We ran PBEsol+D3(BJ) on 4H-SiC ((0001) biaxial strain, ε = +2.4%) and found that its orientationally averaged electronic relative permittivity εr,∞ is 7.350. Measurements on unstrained SiC (4H, P63mc) find an electronic permittivity of 6.56 (in the basal plane).

We ran r2SCAN on Al₂O₃ [No. 148] (under uniaxial strain of +2% in the [0001] direction) and found that its orientationally averaged electronic relative permittivity εr,∞ is 2.968, its zero-frequency electronic refractive index (directional average) is 1.723 and its birefringence (ne − no) is -0.029. Measurements on unstrained Al2O3 (phase not stated) find an electronic permittivity of 3.1 (from n squared). Measurements on unstrained Al2O3 (sapphire, R-3c) find a refractive index of 1.761 (single crystal, at 775 nm) and a size of the birefringence of 0.008 (single crystal, at 1053 nm).

We ran PBEsol on Zn₃CaO₄ [No. 156] (remark: doubtful) and found that its orientationally averaged electronic relative permittivity εr,∞ is 4.616 and its zero-frequency electronic refractive index (directional average) is 2.148.

We ran PW91 on AlN [No. 216] and found that its orientationally averaged electronic relative permittivity εr,∞ is 4.584, its zero-frequency electronic refractive index (directional average) is 2.141 and its birefringence (ne − no) is 0.000. Measurements on AlN (F-43m) find an electronic permittivity of 4.2 (zinc blende). Measurements on AlN (P63mc) find a refractive index of 2.1 (infrared).

We ran LDA on LiF [No. 216] and found that its orientationally averaged electronic relative permittivity εr,∞ is 1.938, its zero-frequency electronic refractive index (directional average) is 1.392 and its birefringence (ne − no) is 0.000. Measurements on LiF (Fm-3m) find an electronic permittivity of 1.92 (square of refractive index) and a refractive index of 1.392 (single crystal, visible).

When wurtzite ZnTe is calculated with PBEsol (remark: doubtful), the orientationally averaged electronic relative permittivity εr,∞ is 8.797. Experimentally, ZnTe (zincblende, F-43m) has an electronic permittivity of 7.3.

We ran PBEsol on wurtzite AlSb [No. 186] (remark: doubtful) and found that its orientationally averaged electronic relative permittivity εr,∞ is 11.67. Measurements on AlSb (cubic, F-43m) find an electronic permittivity of 10.2.

When AlScN₂ [No. 123] (under biaxial strain of +2% in the (110) plane, other dimensions fixed) is calculated with PBE (remark: doubtful), the orientationally averaged electronic relative permittivity εr,∞ is 9.246.